Simulation summary

When Mo3Rh (#194) (on the lattice of Ru3Rh) is calculated with OFR2, the density of states N(E) averaged over approximately EF ± 0.2 eV is 1.181 states/eV per atom.

We ran PET-OMAD-S (machine-learned potential) on YSc2InN4 (#65) and found that its lowest optical phonon frequency at Γ (imaginary shown as negative) is 124.7 cm^-1.

When NiZnF4 (#82) is calculated with PET-OMat-S (machine-learned potential), the second-order elastic constant C11 is 17.11 GPa, the second-order elastic constant C12 is -2.00 GPa, the second-order elastic constant C13 is 1.58 GPa, the second-order elastic constant C33 is 6.29 GPa and the second-order elastic constant C44 is 4.52 GPa.

When ZrO (#189) (on the lattice of TiO) is calculated with DFT-PBEsol, the density of states N(E) averaged over approximately EF ± 0.2 eV is 0.058 states/eV per atom, the orientationally averaged unscreened plasma frequency is 2.335 eV, the basal-plane Drude plasma energy ħω_p is 2.287 eV, the ωp ∥ c is 2.426 eV, the ρ0λ averaged over transport directions is 59.98 10⁻¹⁶ Ω m² and the basal-plane ρλ is 59.69 10⁻¹⁶ Ω m².